tetragonal KSnO3 (space group P4mm, #99) / SevenNet-l3i5 (machine-learned potential) / compression modulus 50 GPa
(010) orthorhombic ordered Sc0.8In0.2N surface (space group Immm, #71), 4.5 Å film / HSE06 / ionization energy 4.37 eV
(11-20) trigonal TaSi3C4 surface (space group P3m1, #156), 4.7 Å film / PBEsol / electronic DOS in a window of about ±0.2 eV centered on the Fermi energy 0.120 states/eV per atom
monoclinic ZrSn3S8 (space group C2/m, #12), 2D sheet, 2 layers / rev-vdW-DF2 / EA 6.09 eV
ZnCdSn2O6 (space group Cm) / SCAN / average volume per atom 13.0 A^3/atom
(11-20) trigonal SrAlSnH surface (space group P3m1, #156), 8.9 Å film / HSE06 / ionization energy 4.10 eV
(110) orthorhombic LaSO surface (space group Cmce, #64), 5.4 Å film / HSE06+D3(BJ) / computed Eg^dir 3.183 eV
HfO2, (100) film, about 9 Å thick, with Sn for the outermost Hf / HSE06 / computed band gap 1.90 eV